{"compound": "amorphous InGaZnO4 (cooled at 270 K/ps)", "system": "O atom (neighbours Ga at 1.89 Å (which has 5 O), Zn at 2.20 Å (4 O), In at 2.20 Å (6 O), In at 2.21 Å (5 O), Zn at 2.47 Å (4 O); 2.78 Å from the defect) at an O vacancy holding one H (charge +1; as H on metal; the missing O was bonded to 2 In and 2 Zn; nearest metals Zn at 1.7 Å, Zn at 2.0 Å, In at 2.1 Å, In at 3.0 Å and In at 3.5 Å)", "method": "HSE06 ΔSCF on r²SCAN geometries", "remark": "not checked against measurements; a learned potential made the glass; without the cell's charged background, about 0.2 eV higher per unit of positive charge", "core-level O 1s binding-energy shift (relative to its element's mean in the defect-free film) [eV]": 0.33}